orthorhombic ordered Sn0.5Si0.5O2 in Pmmm, 10 GPa by r2SCAN -> lattice parameter along the a axis 2.925 Å, cell parameter along the b axis 6.256 Å, cell parameter along the c axis 6.366 Å, ρ_calc 6.009 g cm⁻³, mean nearest-neighbour distance 1.850 Å, shortest bond length from Si to its first coordination sphere 1.740 Å
CaLu2CrO6 in R-3, on the lattice of CaLa2CrO6 by LAK -> calculated E_g 0.52 eV
copper aluminum telluride (CuAlTe2), freestanding sheet, ΔL/L_0 = +6% along the in-plane direction orthogonal to a shortest lattice vector, other dimensions clamped by optB88-vdW -> reciprocal of the direction-averaged inverse hole effective mass 0.414 m0, strain energy per atom 22.70 meV per atom, σ_2D (uniaxial, tensile positive) 2.741 N/m
half-Heusler IrMnSb in F-43m, -1.2% uniaxial strain along [001] by TPSS -> DOS within ~0.2 eV of E_F 0.481 states/eV per atom, mean Fermi speed 4.236 10⁵ m/s, spin polarisation near the Fermi level 47.25 %, largest atomic spin magnetic moment 3.258 μB
hexagonal HfNbN2 in P-6m2 by r2SCAN (remark: doubtful) -> mean Fermi speed 4.656 10⁵ m/s
SrAl2TiO6 in P4/mmm, on the lattice of SrAl2ZrO6 by PBE -> mean nearest-neighbour distance 1.990 Å, avg. NN distance at the Ti site (12 neighbors) 2.512 Å
LiMgPdCd in F-43m by PET-OMat-S (machine-learned potential) -> bulk modulus K 65 GPa
AgInCr2O8 in I-4 by PBEsol+U (remark: doubtful) -> m_e* 0.93 m0